Calculated properties

| formula | symmetry | method | CIE L* | redness (a*) | b* | C* |
|---|---|---|---|---|---|---|
| orthorhombic Ni5CuB2 | Immm | r2SCAN meta-GGA | 78 | 1 | 4 | 4 |
| tetragonal MnRh3Ga4 | P4/mmm | r2SCAN meta-GGA | 75 | 2 | 0.00 | 2 |
| rhombohedral ScInO | R-3m | r2SCAN meta-GGA | 79 | 3 | -5 | 6 |
| monoclinic Mo3Al4Ge2 | C2 | r2SCAN meta-GGA | 71 | 3 | -2 | 4 |
| tetragonal Y2IrPd | P4/mmm | r2SCAN meta-GGA | 75 | 3 | 15 | 15 |
| cubic LaMgAgZn | F-43m | r2SCAN meta-GGA | 80 | 8 | 5 | 10 |
| tetragonal BaCu4Zn9 | I4/mcm | r2SCAN meta-GGA | 83 | -2 | 1 | 2 |
| trigonal ZrNbHgC | P-3m1 | r2SCAN meta-GGA | 76 | 1 | 3 | 3 |
| cubic La6In2ON | Fm-3m | r²SCAN+rVV10 | 79 | 5 | 0.00 | 5 |
| triclinic CdBiSb | P1 | r²SCAN+rVV10 | 88 | 1 | -1 | 2 |
| monoclinic Au(SeH)Se | C2/m | r²SCAN+rVV10 | 71 | 3 | 6 | 6 |
| tetragonal SrAu2GaAl | P4/nmm | r2SCAN meta-GGA | 84 | -3 | -1 | 3 |
| tetragonal PbY5Te4 | I4/m | r²SCAN+rVV10 | 65 | -4 | 4 | 5 |
| AgAsSe | P21 | r2SCAN meta-GGA | 68 | 2 | -5 | 5 |
| Ni7GaSb2 | I4/mmm | r2SCAN meta-GGA | 83 | 0.00 | 11 | 11 |
| tetragonal Y5NiIr4 | P4/mmm | r2SCAN meta-GGA | 75 | 7 | 18 | 20 |
| monoclinic Ta8Nb2Au | C2/m | r2SCAN meta-GGA | 80 | 2 | 8 | 8 |
| tetragonal HfTiPd2 | P4/mmm | r2SCAN meta-GGA | 78 | 2 | 19 | 19 |
| orthorhombic LaMg2Ni | Cmcm | r2SCAN meta-GGA | 83 | -1 | 2 | 2 |
| orthorhombic Sc2Rh5Si | Pbam | r2SCAN meta-GGA | 78 | -1 | -2 | 3 |
| orthorhombic Ba2PdGa5 | Cmcm | r2SCAN meta-GGA | 78 | -1 | 1 | 1 |
| tetragonal ScFe2B2C | I4/mmm | r2SCAN meta-GGA | 80 | -1 | 7 | 7 |
| monoclinic TiNb5C5 | C2/m | r2SCAN meta-GGA | 77 | -2 | 5 | 5 |
| tetragonal La2PtZn4Ge3 | P-4m2 | r2SCAN meta-GGA | 79 | 0.00 | 2 | 2 |